First-principles data

When MgMnCm2O6 (space group P21/c, #14) is calculated with r2SCAN+U, the total magnetic moment is 0.00 μB per formula unit. When K3TlY2O6 (space group C2/m, #12) is calculated with r2SCAN, the minimum yttrium–oxygen bond distance d_min is 2.30 Å, the minimum thallium–oxygen bond distance d_min is 2.35 Å and the minimum potassium–oxygen bond distance d_min is 2.73 Å. We ran r2SCAN+rVV10 on Tl2UPuS4 (space group P2/m) and found that its S 3p projected DOS at the Fermi level (states/eV per S atom) is 0.028. When Ba3AlBi3 (space group Cmce, #64) is calculated with r2SCAN+rVV10, the formation enthalpy is -1.0 eV atom⁻¹. When YScS3 (space group Pnma, #62) is calculated with r2SCAN, the mean Y Bader volume is 14.7 Å^3, the mean Sc Bader volume is 9.8 Å^3 and the mean S Bader volume is 27.3 Å^3. When C12H10Cl2N6O8 (space group P-1, #2) is calculated with r2SCAN+rVV10, the electron density-of-states effective mass is 7.5 mₑ, the 300 K effective density of conduction-band states N_C is 5.1e+20 per cm³, the energy of the next conduction band above the lowest one is 0.18 eV, the valence-band hole effective mass is 6.6 mₑ, the valence-band density-of-states effective mass is 8.5 mₑ and the valence band effective density of states N_v at 300 K is 6.2e+20 per cm³. We ran r2SCAN on Ca2Rh5Ge4 (space group Fmmm, #69) and found that its rhodium 4d occupation number per atom is 8.5, its rhodium 4d band centre (filled states only, Fermi level at zero) is -2.83 eV, its germanium 4s occupation number per atom is 1.4, its germanium 4s band centre (filled states only, Fermi level at zero) is -9.45 eV, its germanium 4p occupation number per atom is 2.8 and its germanium 4p band centre (filled states only, Fermi level at zero) is -3.87 eV. When Pd3Au2Bi (space group P-3m1, #164) is calculated with r2SCAN, the elastic constant C11 is 193 GPa, the elastic constant C12 is 123 GPa, the elastic constant C13 is 104 GPa, the elastic constant C33 is 222 GPa, the elastic constant C44 is 14.7 GPa and the elastic constant C14 is 22.8 GPa.